DFT results

YInB2N4 (space group Cm), at 10 GPa by r2SCAN+rVV10 -> atomic volume 10 Å^3/atom
PtCo2Ni (space group P3m1) by DFT-PBEsol -> atomic volume 12 Å^3/atom
ZrW4Ti3Si8 (space group Pm) by MACE-MPA-0 (machine-learned potential) (remark: doubtful: it relaxed to a cell whose proportions differ from the given one's by over 8%) -> atomic volume 15 Å^3/atom
LiInO2 (space group I41/amd), +1.2% biaxial strain in the (001) plane by HSE06@PBE -> computed smallest direct gap 3.994 eV
Ni6GaAl (space group P4/mmm), at 1.5 GPa by DFT-PBEsol -> magnetic moment per atom 0.2 μ_B/atom
W2MoTaS8 (space group P-6m2) by GFN1-xTB (tight binding) -> DOS within ~0.4 eV of EF 0.242 states/eV per atom, Voigt–Reuss–Hill shear modulus 28.74 GPa, Young's modulus (Voigt–Reuss–Hill average) 74.43 GPa, elastic stiffness coefficient c11 177.0 GPa, elastic stiffness coefficient c12 43.64 GPa, elastic stiffness coefficient c13 13.77 GPa
GeSc2Se2Te2 (space group R-3m), at 2 GPa by PBE+D3(BJ) -> DOS within ~0.2 eV of EF 0.828 states/eV per atom
TiNb5W2C4 (space group Pm), +1.6% uniaxial strain along [001] by rSCAN -> DOS within ~0.4 eV of EF 0.383 states/eV per atom
TiRuC (space group P-62m), on the lattice of ZrRuC by DFT-PBE -> average nearest-neighbor distance ⟨dNN⟩ 2.385 Å, mean Ti-site bond distance (CN = 11) 2.672 Å
Sn4S7Te (space group P3m1), +1.5% biaxial strain in the (0001) plane by r2SCAN+D3(BJ) -> DOS within ~0.4 eV of EF 0.117 states/eV per atom, ΔE vs. the undeformed cell 4.719 meV/atom, mean in-plane stress σ∥ (positive = tensile) 2.079 GPa
GeSSe (space group Cc), -3% uniaxial strain along [001] by DFT-HSE06 -> computed smallest direct gap 2.895 eV
ZrS2 (space group Pca21), +1.5% uniaxial strain along [100] by PET-OMAD-S (machine-learned potential) -> atomic volume 20 Å^3/atom
L12 Fe3Al (space group Pm-3m), spins ferromagnetic by DFT (LDA) -> magnetic moment per atom 1.7 μ_B/atom; vs lab value: Fe3Al (Fm-3m): saturation moment per atom = 1.3 μB
WTaSe3Te (space group P3m1), -2.4% biaxial strain in the (0001) plane by rev-vdW-DF2 -> εzz (z normal to the (0001) plane) 1.034 %
Hg2STe (space group P3m1) by DFT (LDA) -> atomic volume 29 Å^3/atom
CdCr3O7 (space group R-3) by PBE+U -> formation energy from the elements -1.9 eV per atom